## Cd2Mg4S5Se [P3m1, trigonal]
HSE results
computed minimum vertical band gap: 2.283 eV
hole effective mass m_h* harmonically averaged over directions: 0.498 m_0

## SnZnSe2 [P3m1], at 2 GPa
LC-ωPBE results
computed minimum vertical band gap: 4.799 eV

## C4H5IN2O [P-1], at 2 GPa
PBEsol+D3 results
computed minimum vertical band gap: 3.448 eV

## C13H10N4O5 [C2]
LDA results
computed minimum vertical band gap: 1.816 eV

## ferroelectric LiTaO3, +2% uniaxial strain along [1-100]
HSE results
computed minimum vertical band gap: 5.257 eV
hole effective mass m_h* harmonically averaged over directions: 2.005 m_0
strain energy E_s: 2.505 meV/atom
σ_uniaxial (tensile > 0): 4.135 GPa
experimental value: unstrained LiTaO3 (R3c): smallest direct gap = 4.9 eV (298 K)

## BaAs [P-6m2, hexagonal]
PBE0 results
computed minimum vertical band gap: 2.223 eV

## ordered Sn0.1Ge0.3Si0.6 [R3m, rhombohedral]
HSE results
computed minimum vertical band gap: 0.837 eV

## Tl2LiAgBr2Cl2 [Pmm2], on the lattice of Cs2LiAgBr2Cl2
CAM-B3LYP results
computed minimum vertical band gap: 6.655 eV
median optical transition energy: 10.48 eV

## LiLu2NbO6 [P2_1/c, monoclinic]
WC results
computed minimum vertical band gap: 3.504 eV

## Hf2Ni2AlAs [I-42d], +2% uniaxial strain along [001]
OFR2 results
computed minimum vertical band gap: 0.609 eV

## Mg2TlSbN4 [Pmn21], on the lattice of Mg2InSbN4
GW (G0W0 from PBEsol) results
computed minimum vertical band gap: 1.514 eV

## C4H9PO4S [Pc], +3% uniaxial strain along [001]
r2SCAN0 results
computed minimum vertical band gap: 6.431 eV